Simulation summary

Compound & Space group & Theory & Remark & Enthalpy of formation [eV atom⁻¹] \\
\hline
rhombohedral SrGeS$_{2}$ & #166 & HSE06 & - & -1.12 \\
monoclinic yttrium aluminum gallium nitride Y$_{4}$AlGaN$_{6}$ & #12 & PET-OMat-S (machine-learned potential) & - & -1.23 \\
orthorhombic CaMg$_{5}$Ge$_{2}$O$_{2}$ & #44 & LDA & - & -1.18 \\
monoclinic Li$_{2}$Sc$_{2}$STe$_{3}$ & #5 & PBEsol & - & -1.11 \\
orthorhombic NbTaCr intermetallic & #74 & LDA & doubtful: it includes the strain energy of another functional's geometry & 0.11 \\
Ti2TaW2N5 & P3m1 & LDA & - & -1.33 \\
BaPtGaSn2 & I4mm & PET-OMat-S (machine-learned potential) & - & -0.68 \\
Cu2Ga2Te3S & C2 & PET-OMat-S (machine-learned potential) & - & -0.33 \\
triclinic ZnAl$_{2}$Se$_{3}$Te & #1 & LDA & - & -0.73 \\
cubic zinc iridium sulfide ZnIr$_{2}$S$_{4}$ & #227 & PET-OMAD-S (machine-learned potential) & - & -0.55 \\
MgLa2 & I4/mmm & r2SCAN & - & -0.07 \\
Ba3CaTe4 & Cmmm & PBEsol & - & -1.73 \\